Simulation summary

Rb2InRhO4 [P-3m1] by r2SCAN -> in-plane (ab) electron effective mass 4.9 mₑ
rhombohedral Rb4Pr3NpS8 [R-3m, No. 166] by r²SCAN+rVV10 -> in-plane (ab) electron effective mass 0.53 mₑ, me* along c 0.78 mₑ
monoclinic NaTlNpTe3 [P21/m, No. 11] by r²SCAN+rVV10 -> b-axis electron effective mass 4.9 mₑ, CB effective mass me* at 4° from the a* direction 43 mₑ
tetragonal La2Th2O7 [P-4m2, No. 115] by r2SCAN -> in-plane (ab) electron effective mass 0.71 mₑ, me* along c 2.5 mₑ
BaLaNiSe3 [Cmcm] by r²SCAN+rVV10 -> b-axis electron effective mass 1.7 mₑ, electron effective mass along [100] 1.7 mₑ, me* along c 2.3 mₑ
rhombohedral lanthanum(III) selenide (La2Se3) [R-3c, No. 167] by r²SCAN+rVV10 -> in-plane (ab) electron effective mass 1.3 mₑ, me* along c 1.7 mₑ
monoclinic K3Pr2PmSe6 [C2/m, No. 12] by r²SCAN+rVV10 -> b-axis electron effective mass 0.47 mₑ, electron effective mass along [100] 0.47 mₑ, electron effective mass perpendicular to the ab plane 0.71 mₑ
trigonal CaPdCl6 [P-31c, No. 163] by r²SCAN+rVV10 -> in-plane (ab) electron effective mass 12 mₑ, me* along c 4.3 mₑ
Sr3SnSe4 [P4/mmm] by r²SCAN+rVV10 -> in-plane (ab) electron effective mass 0.12 mₑ, me* along c 16 mₑ
monoclinic NaPb2BiCl8 [P2/m, No. 10] by r²SCAN+rVV10 -> electron effective mass me* at 6° to [10−1] 0.78 mₑ, b-axis electron effective mass 2.1 mₑ, electron effective mass me* at 8° to [101] 2.6 mₑ
orthorhombic CsK2CuS2 [Pnnm, No. 58] by r²SCAN+rVV10 -> electron effective mass along [100] 0.42 mₑ, b-axis electron effective mass 0.52 mₑ, me* along c 0.68 mₑ
tetragonal NpP2S6 [P42/m, No. 84] by r²SCAN+rVV10 -> in-plane (ab) electron effective mass 4.7 mₑ, me* along c 33 mₑ
orthorhombic strontium niobium oxynitride (SrNbO2N) [Ima2, No. 46] by r2SCAN -> electron effective mass along [100] 0.18 mₑ, b-axis electron effective mass 0.35 mₑ, me* along c 9.6 mₑ
hexagonal CeGdH2Br4 [P-6m2, No. 187] by r²SCAN+rVV10 -> in-plane (ab) electron effective mass 28 mₑ
monoclinic Li2Tl3NpS6 [C2/m, No. 12] by r2SCAN -> effective mass of electrons in the [101] direction 22 mₑ, b-axis electron effective mass 44 mₑ
monoclinic NiS3O9 [Cc, No. 9] by r²SCAN+U -> b-axis electron effective mass 5.0 mₑ, CB effective mass me* at 11° from the a* direction 6.6 mₑ, effective electron mass at 11° to the c direction 14 mₑ
monoclinic K2HoYSe4 [P2/m, No. 10] by r²SCAN+rVV10 -> b-axis electron effective mass 0.48 mₑ, effective mass of electrons at an angle of 4° to the crystallographic a axis 0.49 mₑ, electron effective mass at 4° from the normal to the ab plane 0.74 mₑ
trigonal Cd2MnI6 [P-31m, No. 162] by r²SCAN+U+rVV10 -> in-plane (ab) electron effective mass 0.63 mₑ, me* along c 1.5 mₑ
monoclinic LiYbW2O8 [P2/c, No. 13] by r2SCAN -> me* along c 19 mₑ
monoclinic LaGa2Br5 [C2/c, No. 15] by r²SCAN+rVV10 -> electron effective mass me* at 12° to [10−1] 1.3 mₑ, b-axis electron effective mass 2.4 mₑ, effective mass of electrons in the [101] direction 2.5 mₑ
Cs3AgSi4 [Pmmn] by r2SCAN -> me* along c 0.45 mₑ, b-axis electron effective mass 0.83 mₑ, electron effective mass along [100] 0.84 mₑ
tetragonal AlMoO(PO4)2 [P4/ncc, No. 130] by r²SCAN+U -> in-plane (ab) electron effective mass 14 mₑ, me* along c 3.0 mₑ
monoclinic CsRb2CeF6 [P21/c, No. 14] by r²SCAN+U -> CB effective mass me* at 20° from the a* direction 0.56 mₑ, effective mass of electrons in the [10−1] direction 0.57 mₑ, b-axis electron effective mass 0.61 mₑ
monoclinic CsSc2Cl7 [P21/m, No. 11] by r²SCAN+rVV10 -> b-axis electron effective mass 2.1 mₑ, effective mass of electrons at an angle of 7° to the crystallographic a axis 4.5 mₑ, electron effective mass at 7° from the normal to the ab plane 17 mₑ
olshanskyite (Ca2[B3O3(OH)6](OH)·3H2O) by r2SCAN -> CB effective mass me* at 11° from the a* direction 0.55 mₑ, electron effective mass me* at 14° to [01−1] 0.57 mₑ, electron effective mass me* at 25° to [011] 0.60 mₑ
monoclinic KSrInAs2 [C2/m, No. 12] by r²SCAN+rVV10 -> b-axis electron effective mass 0.10 mₑ, effective mass of electrons at an angle of 9° to the crystallographic a axis 0.13 mₑ, electron effective mass at 9° from the normal to the ab plane 0.28 mₑ
CsAg2BrCl2 [P21/m] by r²SCAN+rVV10 -> effective electron mass at 16° to the c direction 0.44 mₑ, b-axis electron effective mass 0.52 mₑ, CB effective mass me* at 16° from the a* direction 0.54 mₑ
C21H13NOS2 [P-1] by r²SCAN+rVV10 -> CB effective mass me* at 16° from the a* direction 2.6 mₑ, effective electron mass at 16° to the c direction 4.0 mₑ
monoclinic RhP3O9 [Cc, No. 9] by r2SCAN -> CB effective mass me* at 4° from the a* direction 5.7 mₑ, b-axis electron effective mass 8.5 mₑ, effective electron mass at 4° to the c direction 16 mₑ
rhombohedral Ca4Ce3PuN8 [R-3m, No. 166] by r2SCAN -> in-plane (ab) electron effective mass 34 mₑ, me* along c 18 mₑ
monoclinic RbLiCoBr4 [P21/m, No. 11] by r²SCAN+U+rVV10 -> b-axis electron effective mass 20 mₑ, effective mass of electrons at an angle of 6° to the crystallographic a axis 26 mₑ
CuSbO3F [P-1] by r2SCAN -> CB effective mass me* at 15° from the a* direction 0.35 mₑ, electron effective mass at 15° from the normal to the ab plane 0.38 mₑ, electron effective mass at 16° from the b axis 0.40 mₑ